DFT results

the reactant complex of the gas-phase ligand exchange VCl4 + Al(C2H5)3 → V(C2H5)Cl3 + Al(C2H5)2Cl, doublet
functional: ωB97X-D3(BJ)
V-Cl bond length (bond that breaks during the reaction): 2.16 angstrom
bond order (Mayer) of the V–Cl bond broken on going from reactants to products: 1.04
Al-C bond length (bond that breaks during the reaction): 1.97 angstrom
bond order (Mayer) of the Al–C bond broken on going from reactants to products: 1.02
distance between the V and C atoms that become bonded in the reaction: 3.70 angstrom
V-C MBO (bond formed on reaction): 0.02

post-abstraction complex for VOCl3 + CH3 → VOCl2 + CH3Cl (gas phase), doublet
functional: ωB97X-D3(BJ)
V-Cl bond length (bond that breaks during the reaction): 2.41 angstrom
bond order (Mayer) of the V–Cl bond broken on going from reactants to products: 0.47
distance between the C and Cl atoms that become bonded in the reaction: 1.79 angstrom
C-Cl MBO (bond formed on reaction): 0.89

vapor-phase ligand metathesis of VOCl3 with AlH(CH3)2 giving VH(O)Cl2 and Al(CH3)2Cl
functional: ωB97X-D3(BJ)
d(V-Cl) for the reacting bond of reactant 1: 2.12 angstrom
V-Cl Mayer BO (reacting bond, reactant 1): 1.12
net charge on the V atom in reactant 1 by Hirshfeld partitioning: 0.45 e
R_Al–H (reacting bond in reactant 2): 1.59 angstrom
Mayer bond order of the reacting Al-H bond in the second reactant: 0.94
Al Hirshfeld charge (reactant 2): 0.55 e

the gas-phase ligand exchange VCl4 + SiH2Cl2 → VHCl3 + SiHCl3
functional: ωB97X-D3(BJ)
d(V-Cl) for the reacting bond of reactant 1: 2.12 angstrom
V-Cl Mayer BO (reacting bond, reactant 1): 1.20
net charge on the V atom in reactant 1 by Hirshfeld partitioning: 0.34 e
R_Si–H (reacting bond in reactant 2): 1.47 angstrom
Mayer bond order of the reacting Si-H bond in the second reactant: 0.94
Si Hirshfeld charge (reactant 2): 0.35 e